Q: What does r2SCAN+SOC give for a neutral Al antisite on the Au site (Al_Au) (4-fold site) in LaAu4ZnAl2 (R-3m) (32 atoms per supercell)?
A: The DOS within ~0.4 eV of E_F is 0.372 states/eV per atom.

Task: estimate the DFT-r2SCAN result for Ca2Au2PSb(11-20) surface (P3m1) (4.4 Å thick).
Answer: CBM depth below vacuum 2.90 eV